Simulation summary

According to the filling of voids (a learned potential's choice of filling), MnAsO4 (space group P-1, no. 2) (element: Mg) has an inserted Mg per f.u. of 0.5.